compound & space group & system & functional & remark & result \\
\hline
SnGe3Si & P1 & neutral Sn-on-Ge antisite (next to 1 Si and 3 Sn), 30-atom cell, from the pure elements & PET-OMat-S (machine-learned potential) & - & formation energy 0.5 eV \\
ThTl2F6 & P-62m & - & DD-r2SCANH & - & computed widest gap near the Fermi level 6.110 eV; computed gap between filled and empty levels 6.110 eV \\
HfPt2Pb & P4/mmm & - & DFT-r2SCAN & - & density 16.91 g/cm³; mean distance to the nearest neighbour 2.923 Å; mean distance from Hf to its 12 nearest neighbours 3.028 Å; mean distance from Pt to its 12 nearest neighbours 3.028 Å \\
LaY4Ag & P4/mmm & - & r2SCAN+SOC & - & formation energy -0.1 eV/atom \\
MgLaPdAg & R3m & - & optB88-vdW & doubtful: it includes the strain energy of another functional's geometry & formation energy -0.6 eV/atom \\
MgCd2SSe2 & Imm2 & Bi replacing Se, 1 in 10 & DFT (LDA) & doubtful: it includes the strain energy of another functional's geometry & substitution energy 2.8 eV \\
Fr2TlRhF6 & Fm-3m & (110) slab, 9.8 Å film & DFT-PBEsol & - & surface energy 0.3 J/m2 \\
Ga6P5Sb & Cm & - & DFT-HSE06 & - & shortest distance between two atoms 2.216 Å \\
In5SnSb3Te & P1 & Mg replacing In (site 5 of 5), 1 in 15 & r2SCAN+D3(BJ) & - & substitution energy -0.1 eV \\
LiLa2SbO6 & P21/c & neutral H interstitial, 40-atom cell & DFT-PBEsol & - & net spin moment of the cell 1 μB; largest spin moment on one atom 0.169 μB \\
Cr23C6 & Fm-3m & Cl replacing C, 1 in 6 & DFT-PBEsol & - & density of states within about 0.4 eV of the Fermi level 0.908 states/eV per atom \\
GaAlPSb & Pm & - & DFT-r2SCAN & - & lattice constant a 5.778 Å; lattice constant b 4.103 Å; lattice constant c 8.237 Å \\
Hf2Se3Te & Pm & 2D form, 1 layer & HSE06+D3 & - & computed band gap 0.6 eV \\
In8As3Sb5 & R3m & neutral In monovacancy (site 6 of 8), 48-atom cell & B3LYP & doubtful: the moment doesn't fit the electron count, so bands are partly filled on this k-mesh & net spin moment of the cell 1.5 μB; largest spin moment on one atom 0.093 μB \\
Nb2RhCo2 & P4/mbm & (100) slab, 13.5 Å film & DFT-r2SCAN & - & density of states within about 0.2 eV of the Fermi level 0.896 states/eV per atom \\
Hf3Ti2S4Se6 & - & neutral Ti monovacancy (next to 4 S and 2 Se) in a sheet, 30-atom cell, from the pure elements & DFT-HSE06 & doubtful: it includes the strain energy of another functional's geometry & formation energy 6.7 eV \\
La2CoPtGe4 & Amm2 & - & vdW-DF & - & density of states within about 0.2 eV of the Fermi level 0.489 states/eV per atom \\
Sc3InN2 & P63/mmc & As replacing N, 1 in 12 & MACE-MPA-0 (machine-learned potential) & - & substitution energy 2.9 eV \\
Sc2NbZn & P4/mmm & - & BLYP & doubtful: it includes the strain energy of another functional's geometry & formation energy -0.1 eV/atom \\
InGa5TeSe5 & - & neutral In antisite on the Ga site (site 1 of 5) in a sheet, 36-atom cell & r2SCAN+rVV10 & doubtful & electron affinity 3.8 eV \\
BeZnS2 & Pmn21 & (010) slab, 14.5 Å film & TASK & - & electron affinity 2.1 eV \\
Hf2Al & P63/mmc & - & r2SCAN-L & - & density of states within about 0.4 eV of the Fermi level 0.844 states/eV per atom \\
BaTiS4 & C2/c & (110) slab, 12.7 Å film & HSE12 & - & computed smallest direct gap 2.691 eV \\
Pd2Au3Sn2 & C2/m & (010) slab, 3.5 Å film & DFT-PBEsol & doubtful & density of states within about 0.2 eV of the Fermi level 0.454 states/eV per atom \\